Simulation summary

Task: estimate the one-shot HSE06 on r2SCAN+rVV10 orbitals and geometries result for a free-standing (011) film of 8 cation layers cut from polar orthorhombic (Pca21) Hf0.5Zr0.5O2 (polar axis c, Hf and Zr in alternate planes, 1×2 cell, with 3 × (OH⁻ added on the positive face and H⁺ added on the negative face) per 75 Å² cell) (remark: this method missed its lab check; it may have no barrier to the lower form; sensitive to the arrangement of H; only metastable; the k-mesh can miss a band edge).
Answer: ionization energy from the bulk VBM at the positive polar surface 7.59 eV and bulk-based ionization potential (IP) of the negative polar face 7.51 eV

Task: estimate the r2SCAN+rVV10 result for a free-standing (011) film of 6 cation layers cut from polar orthorhombic (Pca21) HfO2 (polar axis c, bare) (remark: the same calculation in HSE06 missed its lab check; it may have no barrier to the lower form; only metastable; the k-mesh can miss a band edge).
Answer: ionization energy from the bulk VBM at the positive polar surface 6.02 eV and bulk-based ionization potential (IP) of the negative polar face 7.33 eV

Q: What does r2SCAN+rVV10 give for a free-standing (112) slab of tetragonal (P42/nmc) ZrO2 with 16 cation layers (orientation given in the axes of a 3.6 × 3.6 × 5.2 Å cell, both faces clean) (remark: the same calculation in HSE06 missed its lab check; the k-mesh can miss a band edge)?
A: The ionisation energy I from bulk Ev (mean of top and bottom faces) is 7.05 eV.

Q: What does HSE06 on r2SCAN+rVV10 geometries give for a free-standing (001) film of 2 cation layers cut from α-PbO2-type (Pbcn) TiO2 (indexed on a 4.5 × 5.5 × 4.9 Å cell, bare) (remark: not checked against measurements; the film left that phase as it relaxed, and what it became depends on the search; the k-mesh can miss a band edge)?
A: The VBM depth below the mean vacuum level of the two faces is 8.01 eV, the mean of the top- and bottom-surface EAs is 3.95 eV and the computed E_gap (counting any surface states) is 4.1 eV.